Calculated properties

| crystal | space group | system | method | remark | theoretical energy band gap [eV] | measured |
|---|---|---|---|---|---|---|
| hexagonal boron nitride | - | nanosheet, 1 layer | r2SCAN+rVV10 | doubtful: two programs disagree under rev-vdW-DF2 | 5.17 | BN (hexagonal, P63/mmc): band gap 5.9 eV (monolayer, 298 K, approximate value) |
| ReGaSi | P4/nmm | - | DFT-HSE06 | - | 0.73 | - |
| Hf₂TiS₄Se₂ | C2/m | nanosheet, 1 layer | HSE06+D3 | - | 1.09 | - |
| Sc3PtNi2 | P4/mmm | (101) surface, 12.0 Å film | BEEF-vdW | - | 0.00 | - |
| Mg₂PdSn₂ | - | (101) slab, about 9 Å thick (on the ordered crystal's own axes), with In for the outermost Mg | SCAN+rVV10 | - | 0.00 | - |
| (001)-oriented BaY₃Ru surface | Pmma | 6.6 Å film | DFT-HSE06 | - | 0.00 | - |
| (010)-oriented CuSbS surface | Pnma | 7.9 Å film | DFT-HSE06 | - | 0.00 | - |
| MnAgZn | P4/nmm | (110) surface, 7.9 Å film | DFT (LDA) | - | 0.00 | - |